r2SCAN meta-GGA gives iodine substituting for selenium (next to 5 Ba and 1 Ca) in orthorhombic CaBa3Se4 (Cmmm, orthorhombic) (1/16 substitution) a lattice constant a of 9.206 Å, a lattice constant b of 12.99 Å, a lattice constant c of 4.597 Å, a mean distance from the doped site to its 6 nearest neighbours of 3.432 Å and a change in volume per atom of 0.820 %.

N12 gives iodine substituting for selenium (site 1 of 2) in monoclinic TaSe2 (Cm, monoclinic) (1/24 substitution) a density of states within about 0.4 eV of the Fermi level of 0.563 states/eV per atom.